DFT results

[r2SCAN+U] AgNiPt2O6 in Immm: V/N = 11 Å³ per atom
[r²SCAN] NiBaS2 in Cmcm: theoretical density = 4.78 g/cm³, cohesive energy = 4.52 eV/atom, Fermi-level density of states = 0.49 per eV per atom [expt.: NiBaS2 (tetragonal, P4/nmm): density 4.94 g/cm³ (single crystal, directly measured density)]
[vdW-DF-cx] TaCu2LiSe4 in I-42m: formation energy = -0.6 eV/atom
[r2SCAN+D4] SiHCl3 in Pnma: theoretical density = 1.77 g/cm³, energy above the convex hull of competing phases = -6 meV/atom